Calculated properties

## Ge4PtTi3 in No. 6
DFT-LDA results
remark: doubtful: it includes the strain energy of another functional's geometry
formation energy: -0.54 eV/atom

## BePb2S2Se in No. 156
DFT (PBE) results
formation energy: -0.43 eV/atom

## ordered PdGe0.25Si0.75 in No. 6
DFT (PBEsol) results
formation energy: -0.59 eV/atom

## CdSe6Zn5 in No. 156
PET-OMAD-S (machine-learned potential) results
formation energy: -0.64 eV/atom

## ordered Ta0.5Nb0.5N in No. 25, Pmm2 order with 17% unlike pairs
DFT (r2SCAN) results
remark: doubtful: it includes the strain energy of another functional's geometry
formation energy: -1.37 eV/atom

## ordered AlTe0.25Se0.5S0.25 in No. 156
DFT-LDA results
remark: doubtful: it includes the strain energy of another functional's geometry
formation energy: -0.62 eV/atom

## Cl6Cs3Tl in No. 225
DFT (PBEsol) results
formation energy: -1.54 eV/atom

## BaGdNa4Si8 in No. 46
PBE+U results
formation energy: -0.10 eV/atom